HSE06 on r2SCAN+rVV10 geometries gives a Pca2_1 Hf$_{0.5}$Zr$_{0.5}$O$_2$ (101) slab in vacuum (8 cation layers) (polar axis c, Hf and Zr in alternate planes, with 3 × (O replaced by NH) on each face per 37 Å² cell) (remark: not checked against measurements; it may have no barrier to the lower form; sensitive to the arrangement of H; only metastable; the k-mesh can miss a band edge) a bulk-based EA of the positively polarized surface of -0.09 eV and an electron affinity E$_{vac}$ − E$_C$ (bulk E$_C$, surface with negative bound polarization charge) of 1.80 eV.